DFT results

crystal & system & functional & work function (WF) of the surface with the adsorbed species [eV] \\
\hline
Ru(0001), with a quarter layer of O in hcp hollows (2×2) & intact adsorbed H2S, coverage 0.99 per nm² & r²SCAN on r²SCAN+rVV10 geometries & 4.66 \\